{"formula": "amorphous InGaZnO4 of low density (5.53 g/cm³)", "case": "Zn atom (bonded to 4 O; 3.44 Å from the defect) at interstitial H (charge -1; as H on metal; nearest metals Zn at 1.7 Å, In at 1.9 Å, Ga at 3.1 Å, Ga at 3.4 Å and Zn at 3.4 Å)", "xc": "HSE06 on r²SCAN geometries", "remark": "such values missed their lab check; a learned potential made the glass; usually not the lowest form at this charge", "⁶⁷Zn quadrupolar coupling constant C_Q [MHz]": 19.1}
{"formula": "amorphous phase of In-Ga-Zn-O with 1:3:6 cation stoichiometry", "case": "Zn atom (bonded to 5 O at 1.90 to 2.19 Å), defect-free, melt-quenched sample 3", "xc": "LAK on r²SCAN geometries", "remark": "such values missed their lab check; a learned potential made the glass", "⁶⁷Zn quadrupolar coupling constant C_Q [MHz]": 26.0}
{"formula": "amorphous phase of In-Ga-Zn-O with 1:1:2 cation stoichiometry", "case": "Zn atom (bonded to 4 O; 3.81 Å from the defect) at an O vacancy holding two H (charge +2; as one H on metal and a hydroxyl; the missing O was bonded to 3 In and 1 Zn; nearest metals Zn at 1.9 Å, In at 2.0 Å, In at 2.3 Å, In at 2.9 Å and Zn at 3.7 Å)", "xc": "LAK on r²SCAN geometries", "remark": "such values missed their lab check; a learned potential made the glass", "⁶⁷Zn quadrupolar coupling constant C_Q [MHz]": -29.6}
{"formula": "amorphous In-Zn oxide (In:Zn = 1:3)", "case": "Zn atom (bonded to 4 O; 3.83 Å from the defect) at an O vacancy holding one H (charge -1; as H on metal; the missing O was bonded to 1 In and 3 Zn; nearest metals Zn at 1.5 Å, Zn at 1.8 Å, In at 2.0 Å, Zn at 2.5 Å and Zn at 3.1 Å)", "xc": "LAK on r²SCAN geometries", "remark": "such values missed their lab check; a learned potential made the glass; it may ionize in a larger cell; metals trap two of the electrons, and in HSE06 such forms are almost never as stable as charge +1", "⁶⁷Zn quadrupolar coupling constant C_Q [MHz]": 15.2}
{"formula": "amorphous In-Ga-Zn oxide (In:Ga:Zn = 4:2:3)", "case": "Zn atom (bonded to 4 O; 2.01 Å from the defect) at an O vacancy holding one H (charge +1; as H on metal; the missing O was bonded to 1 In, 1 Ga and 1 Zn; nearest metals Ga at 2.0 Å, Zn at 2.0 Å, In at 2.2 Å, In at 3.2 Å and In at 3.3 Å)", "xc": "DFT (r2SCAN)", "remark": "such values missed their lab check; a learned potential made the glass; includes a lasting rearrangement of the glass", "⁶⁷Zn quadrupolar coupling constant C_Q [MHz]": 36.0, "ηQ": 0.40}
{"formula": "amorphous In-Ga-Zn oxide (In:Ga:Zn = 5:1:6)", "case": "Zn atom (bonded to 4 O at 1.89 to 2.12 Å), defect-free, quenched sample 4", "xc": "r²SCAN with semicore states", "remark": "such values missed their lab check; a learned potential made the glass", "⁶⁷Zn quadrupolar coupling constant C_Q [MHz]": -29.8}
{"formula": "amorphous phase of In-Ga-Zn-O with 1:1:4 cation stoichiometry", "case": "Zn atom (bonded to 4 O; 2.49 Å from the defect) at interstitial H (charge -1; as a hydroxyl; nearest metals Zn at 2.5 Å, Zn at 2.6 Å, In at 2.7 Å, In at 2.8 Å and Zn at 2.9 Å)", "xc": "HSE06 on r²SCAN geometries", "remark": "such values missed their lab check; a learned potential made the glass; it may ionize in a larger cell; metals trap two of the electrons, and in HSE06 such forms are almost never as stable as charge +1", "⁶⁷Zn quadrupolar coupling constant C_Q [MHz]": 15.5}